At the DFT-r2SCAN level, Sc₈ZrN₆ (No. 12) shows a net magnetic moment of 0.00 μB per atom.

According to HSE06 with spin–orbit coupling, the In₀.₁₈₇₅Al₀.₀₆₂₅Ga₀.₇₅As/AlₓGa₁₋ₓAs (x = 0.8125) interface grown on GaAs(001) has an electron barrier from the first layer into the second of 0.334 eV, a hole barrier from the first layer into the second of 0.511 eV, a calculated first layer's gap of 1.12 eV and a calculated second layer's gap of 1.97 eV.

According to r²SCAN+rVV10, Na₂O (110) covered by Ru (0001) has a spacing of 2.28 Å.

According to DFT-r2SCAN, V₃C (No. 63) has an energy given off on taking up solid Mg of 0.00 eV per Mg atom and a mass that the first step takes up as Mg of 0.0 %.

At the r²SCAN+rVV10 level, P42/mnm TaO2(100) on P-3m1 AgScSe2(10-10) shows a shortest distance across of 1.96 Å and an interface dipole of -0.0798 eV.

According to r²SCAN+rVV10 with HSE06 band edges, I41/amd ThCl4(001) on Fdd2 Ba3P4(110) has a valence offset (film less substrate) of -3.55 eV and a conduction offset (film less substrate) of 0.461 eV.

At the r²SCAN+rVV10 with HSE06 band edges level, P3121 GeO2(10-11) on I4/mmm Ba4Sb2O(001) shows a valence offset (film less substrate) of -4.04 eV and a conduction offset (film less substrate) of 0.440 eV.

At the DFT-r2SCAN level, MnNi2 (Immm) shows a net magnetic moment of 0.00 μB per atom.

At the r²SCAN+rVV10 level, tetragonal CuGaSe₂ (101) covered by rhombohedral Ba₂BiSbO₆ (101̄4) shows a work of separation of 0.743 J/m², a shortest distance across of 1.80 Å and an interface dipole of -1.02 eV.

According to r²SCAN+rVV10, cubic Ge (100) covered by rhombohedral La₄Ti₃O₁₂ (101̄4) has a work of separation of 1.21 J/m², a shortest distance across of 1.85 Å and an interface dipole of -1.10 eV.

According to r²SCAN+rVV10 with HSE06 band edges, tetragonal Mo₃B₂ (100)/orthorhombic ThS₂ (100) (remark: this method failed a lab check: a barrier's change between two metals on one substrate) has an electron barrier of 0.00600 eV and a hole barrier of 1.64 eV.

According to r²SCAN+rVV10 with HSE06 band edges, hexagonal ZnO (101̄0)/monoclinic HfO₂ (101̄) has a valence offset (film less substrate) of 0.250 eV and a conduction offset (film less substrate) of -2.89 eV. Experiment gives the interface of HfO2 with ZnO a conduction band offset of 2.29 eV (HfO2's edge is the higher).